First-principles data

1. Cu→Al substitution (Cu in place of Al) at the Σ3 (111)[1-10] symmetric tilt GB in CsCl-structure RhAl, one impurity atom per 0.61 nm²: DFT-r2SCAN (remark: not checked against measurements) lowest segregation energy, referenced to a substitutional site in bulk RhAl (negative values favour segregation) -0.24 eV